## Ga₅Ca (F-43m)
PBE results
volume: 20.7 Å³/atom

## ZnBaSeTe (R3m)
PBE results
volume: 31.3 Å³/atom